monoclinic Mg2ZnTe3 [Cc] | Boltzmann equation in r2SCAN | mean lattice thermal conductivity at 300 K by the Boltzmann equation in r2SCAN: 10.68 W/(m K) | lattice thermal conductivity in its worst direction at 300 K by the Boltzmann equation in r2SCAN: 10.15 W/(m K) | ratio of the best direction's lattice thermal conductivity to the worst's at 300 K by the Boltzmann equation in r2SCAN: 1.12 | mean width of the phonons, as a share of their frequency, at 300 K by the Boltzmann equation in r2SCAN: 0.92 %
willemite-type Zn2GeO4 | Slack's formula on r2SCAN's elastic constants | lattice thermal conductivity at 300 K by Slack's formula: 0.5 W/(m K)